{"formula": "rhombohedral MgZr2N", "sg": "R3m", "xc": "HSE06", "mean density of states in a window of roughly ±0.2 eV centred on EF [states/eV per atom]": 0.452, "mean carrier speed at the Fermi energy [10⁵ m/s]": 4.167}